Calculated properties

NpCo$_2$ (Fd-3m, no. 227), +0.75% biaxial strain parallel to (001) by LDA → net spin moment 0.59 μB/atom
Pd2Ni13 (P-1) by PBEsol → net spin moment 0.60 μB/atom
Cr$_6$AlSi (P4/mmm, no. 123) by PBEsol+SOC (remark: doubtful) → net spin moment 0.62 μB/atom
Mg3Y4Fe2 (P2/m) by LDA → net spin moment 0.25 μB/atom
TiFe$_2$In (P4/mmm, no. 123) by LDA → net spin moment 0.22 μB/atom
CoNi (R-3m, no. 166) by WC → net spin moment 1.13 μB/atom; vs expt.: Co0.5Ni0.5 (alloy, fcc, Fm-3m): saturation moment per atom 1.173 μB (298 K)
Mg$_3$HfTi$_2$Pt$_6$ (Cmmm, no. 65) by PBEsol → net spin moment 0.09 μB/atom
CaCo$_2$As$_2$ (I4/mmm, no. 139) by HISS → net spin moment 0.35 μB/atom